When Ni7AuSn8 (P-3m1) is calculated with HSE06 (remark: without LO-TO splitting), the maximum zone-center phonon frequency (no LO-TO splitting) is 264 cm⁻¹.

We ran PET-OMat-S (machine-learned potential) on InBN2 (P3m1) (remark: without LO-TO splitting) and found that its maximum zone-center phonon frequency (no LO-TO splitting) is 1126 cm⁻¹.